Relaxed structures from a DFT study of the step Ru(EtCp)2 → C14H17Ru* + H* (Ru(EtCp)2 dissociates at a C-H bond of an ethyl's CH3) on Ir(111), with a quarter layer of O in fcc hollows (2×2)

They can include metastable forms, forms that only their symmetry keeps from distorting, and reference structures, such as a clean host or a free molecule. Many lattices were held, and may come from another functional. Learned potentials proposed many of the starting structures, and made any amorphous part.

A slab (14 C, 18 H, 64 Ir, 4 O and 1 Ru atoms), relaxed in r2SCAN+rVV10 with the first 32 atoms held:
101
Lattice="10.8437 0 0 -5.4218 9.3909 0 0 0 24" pbc="T T F"
Ir 0 1.565 4.75
Ir 2.711 1.565 4.75
Ir 5.422 1.565 4.75
Ir 8.133 1.565 4.75
Ir -1.355 3.913 4.75
Ir 1.355 3.913 4.75
Ir 4.066 3.913 4.75
Ir 6.777 3.913 4.75
Ir -2.711 6.261 4.75
Ir 0 6.261 4.75
Ir 2.711 6.261 4.75
Ir 5.422 6.261 4.75
Ir -4.066 8.608 4.75
Ir -1.355 8.608 4.75
Ir 1.355 8.608 4.75
Ir 4.066 8.608 4.75
Ir 1.355 0.783 6.963
Ir 4.066 0.783 6.963
Ir 6.777 0.783 6.963
Ir 9.488 0.783 6.963
Ir 0 3.13 6.963
Ir 2.711 3.13 6.963
Ir 5.422 3.13 6.963
Ir 8.133 3.13 6.963
Ir -1.356 5.478 6.963
Ir 1.355 5.478 6.963
Ir 4.066 5.478 6.963
Ir 6.777 5.478 6.963
Ir -2.711 7.826 6.963
Ir 0 7.826 6.963
Ir 2.711 7.826 6.963
Ir 5.422 7.826 6.963
Ir 2.707 0.004 9.145
Ir 10.84 0 9.145
Ir 4.075 2.341 9.148
Ir -2.708 4.691 9.143
Ir 2.719 4.692 9.142
Ir 5.426 4.692 9.144
Ir 6.771 7.047 9.142
Ir -1.353 2.345 9.155
Ir 6.785 2.338 9.171
Ir 1.358 2.355 9.207
Ir 0.004 4.691 9.157
Ir -1.361 7.048 9.167
Ir 4.054 7.04 9.2
Ir 1.363 7.056 9.167
Ir 0.01 9.384 9.16
Ir 2.703 9.382 9.167
Ir -1.326 3.93 11.342
Ir 4.084 3.903 11.316
Ir -0.068 6.288 11.295
Ir -4.076 8.613 11.338
Ir 0.037 1.595 11.416
Ir 2.668 1.576 11.421
Ir 5.474 1.586 11.403
Ir 8.093 1.587 11.408
Ir 1.382 3.904 11.388
Ir 6.798 3.859 11.404
Ir 2.736 6.235 11.367
Ir -2.693 6.287 11.397
Ir 5.402 6.289 11.401
Ir -1.382 8.577 11.384
Ir 4.068 8.569 11.392
Ir 1.345 8.57 11.473
O 4.079 0.786 12.669
O 9.482 0.782 12.674
O 6.782 5.46 12.668
O 1.868 5.202 13.043
H 2.551 4.853 13.639
H 0.155 6.665 13.586
C 1.353 8.49 13.591
H 4.311 4.102 13.734
H 6.628 0.129 13.934
H 4.369 6.748 13.854
H 2.363 8.176 13.871
C 0.334 7.55 14.227
H -0.641 8.049 14.306
H 3.707 1.931 14.808
H 5.552 3.583 14.823
C 4.513 3.941 14.817
C 4.443 6.556 14.918
H 2.539 3.177 15.297
H 0.473 4.81 15.281
C 3.587 2.864 15.364
C 4.46 5.259 15.525
C 0.735 7.009 15.565
H 4.601 8.616 15.775
C 0.72 5.628 15.944
C 4.577 7.547 15.934
Ru 2.745 6.421 16.315
H 3.8 2.667 16.419
C 1.081 7.766 16.731
H 1.172 8.843 16.775
C 4.598 5.463 16.938
C 4.68 6.869 17.187
C 1.034 5.534 17.333
H 4.652 4.685 17.686
C 1.253 6.859 17.823
H 1.089 4.624 17.914
H 4.792 7.335 18.156
H 1.51 7.128 18.838

A slab (14 C, 18 H, 64 Ir, 4 O and 1 Ru atoms), relaxed in rev-vdW-DF2 with the first 32 atoms held:
101
Lattice="10.8437 0 0 -5.4218 9.3909 0 0 0 24" pbc="T T F"
Ir 0 1.565 4.75
Ir 2.711 1.565 4.75
Ir 5.422 1.565 4.75
Ir 8.133 1.565 4.75
Ir -1.355 3.913 4.75
Ir 1.355 3.913 4.75
Ir 4.066 3.913 4.75
Ir 6.777 3.913 4.75
Ir -2.711 6.261 4.75
Ir 0 6.261 4.75
Ir 2.711 6.261 4.75
Ir 5.422 6.261 4.75
Ir -4.066 8.608 4.75
Ir -1.355 8.608 4.75
Ir 1.355 8.608 4.75
Ir 4.066 8.608 4.75
Ir 1.355 0.783 6.963
Ir 4.066 0.783 6.963
Ir 6.777 0.783 6.963
Ir 9.488 0.783 6.963
Ir 0 3.13 6.963
Ir 2.711 3.13 6.963
Ir 5.422 3.13 6.963
Ir 8.133 3.13 6.963
Ir -1.356 5.478 6.963
Ir 1.355 5.478 6.963
Ir 4.066 5.478 6.963
Ir 6.777 5.478 6.963
Ir -2.711 7.826 6.963
Ir 0 7.826 6.963
Ir 2.711 7.826 6.963
Ir 5.422 7.826 6.963
Ir 2.708 0.004 9.162
Ir 10.839 0.001 9.162
Ir -1.354 2.345 9.17
Ir 4.074 2.341 9.163
Ir 6.785 2.338 9.196
Ir 1.358 2.354 9.229
Ir -2.709 4.693 9.159
Ir 0.005 4.691 9.172
Ir 2.716 4.693 9.158
Ir 5.427 4.693 9.159
Ir -1.364 7.05 9.184
Ir 4.055 7.04 9.222
Ir 6.771 7.046 9.159
Ir 1.363 7.055 9.184
Ir 0.01 9.385 9.176
Ir 2.703 9.382 9.183
Ir 4.084 3.903 11.339
Ir -0.061 6.284 11.324
Ir 0.029 1.589 11.439
Ir 2.679 1.573 11.443
Ir 5.464 1.582 11.425
Ir 8.102 1.582 11.43
Ir -1.328 3.929 11.37
Ir 1.378 3.907 11.415
Ir 6.795 3.869 11.426
Ir 2.734 6.236 11.397
Ir -2.695 6.282 11.421
Ir 5.408 6.281 11.427
Ir -4.075 8.612 11.365
Ir -1.378 8.584 11.408
Ir 4.069 8.577 11.416
Ir 1.347 8.571 11.504
O 4.078 0.785 12.73
O 9.483 0.782 12.734
O 6.786 5.461 12.726
O 1.894 5.181 13.099
H 2.613 4.797 13.648
H 0.177 6.647 13.623
C 1.364 8.488 13.632
H 4.336 4.069 13.867
H 4.412 6.734 13.944
H 2.384 8.171 13.908
H 6.641 0.136 13.977
C 0.344 7.542 14.268
H -0.643 8.039 14.337
H 3.769 1.899 14.968
H 5.601 3.59 14.967
C 4.546 3.931 14.959
C 4.468 6.555 15.021
H 0.491 4.799 15.352
C 3.643 2.838 15.53
H 2.582 3.136 15.479
C 4.478 5.262 15.65
C 0.74 7.015 15.618
H 4.619 8.641 15.85
C 0.727 5.632 16.013
C 4.589 7.566 16.027
Ru 2.748 6.441 16.402
H 3.88 2.642 16.589
C 1.07 7.789 16.784
H 1.153 8.876 16.819
C 4.597 5.49 17.066
C 4.675 6.905 17.297
C 1.024 5.555 17.413
H 4.643 4.718 17.833
C 1.233 6.892 17.892
H 1.074 4.645 18.009
H 4.778 7.39 18.267
H 1.473 7.175 18.916

A slab (14 C, 18 H, 64 Ir, 4 O and 1 Ru atoms), relaxed in PBEsol with the first 32 atoms held:
101
Lattice="10.8437 0 0 -5.4218 9.3909 0 0 0 24" pbc="T T F"
Ir 0 1.565 4.75
Ir 2.711 1.565 4.75
Ir 5.422 1.565 4.75
Ir 8.133 1.565 4.75
Ir -1.355 3.913 4.75
Ir 1.355 3.913 4.75
Ir 4.066 3.913 4.75
Ir 6.777 3.913 4.75
Ir -2.711 6.261 4.75
Ir 0 6.261 4.75
Ir 2.711 6.261 4.75
Ir 5.422 6.261 4.75
Ir -4.066 8.608 4.75
Ir -1.355 8.608 4.75
Ir 1.355 8.608 4.75
Ir 4.066 8.608 4.75
Ir 1.355 0.783 6.963
Ir 4.066 0.783 6.963
Ir 6.777 0.783 6.963
Ir 9.488 0.783 6.963
Ir 0 3.13 6.963
Ir 2.711 3.13 6.963
Ir 5.422 3.13 6.963
Ir 8.133 3.13 6.963
Ir -1.356 5.478 6.963
Ir 1.355 5.478 6.963
Ir 4.066 5.478 6.963
Ir 6.777 5.478 6.963
Ir -2.711 7.826 6.963
Ir 0 7.826 6.963
Ir 2.711 7.826 6.963
Ir 5.422 7.826 6.963
Ir 2.708 0.004 9.133
Ir 10.839 0.001 9.134
Ir -1.354 2.346 9.141
Ir 4.075 2.341 9.134
Ir -2.709 4.693 9.131
Ir 0.005 4.693 9.147
Ir 2.717 4.693 9.131
Ir 5.426 4.693 9.132
Ir 6.77 7.046 9.131
Ir 0.01 9.383 9.15
Ir 6.785 2.339 9.161
Ir 1.358 2.355 9.191
Ir -1.363 7.05 9.154
Ir 4.055 7.039 9.188
Ir 1.363 7.054 9.161
Ir 2.702 9.382 9.155
Ir -1.328 3.927 11.314
Ir 4.086 3.901 11.289
Ir 2.738 6.23 11.347
Ir -0.066 6.284 11.282
Ir -4.076 8.613 11.31
Ir 0.03 1.589 11.377
Ir 2.679 1.571 11.381
Ir 5.465 1.584 11.37
Ir 8.1 1.585 11.375
Ir 1.38 3.907 11.358
Ir 6.794 3.867 11.37
Ir -2.697 6.282 11.362
Ir 5.407 6.283 11.377
Ir -1.383 8.583 11.354
Ir 1.346 8.57 11.433
Ir 4.07 8.574 11.363
O 4.077 0.787 12.648
O 9.484 0.785 12.648
O 6.787 5.461 12.644
O 1.916 5.157 13.018
H 2.652 4.757 13.536
H 0.231 6.575 13.496
C 1.334 8.46 13.54
H 2.355 8.162 13.841
H 6.581 0.103 13.889
H 4.274 4.164 13.901
H 4.357 6.825 14.038
C 0.328 7.495 14.141
H -0.684 7.945 14.141
H 3.683 1.979 14.939
H 5.512 3.691 15.022
C 4.451 4.011 15
C 4.361 6.626 15.116
H 0.449 4.781 15.3
C 3.565 2.899 15.535
H 2.502 3.197 15.514
C 0.665 7.005 15.514
C 4.346 5.321 15.713
C 0.643 5.637 15.95
H 4.47 8.691 16.005
C 4.435 7.61 16.151
Ru 2.607 6.477 16.415
H 3.816 2.661 16.583
C 0.926 7.815 16.673
H 0.998 8.904 16.68
C 4.403 5.513 17.137
C 0.867 5.603 17.363
C 4.469 6.92 17.405
C 1.038 6.954 17.812
H 4.416 4.72 17.886
H 0.894 4.71 17.989
H 4.528 7.382 18.392
H 1.224 7.27 18.84
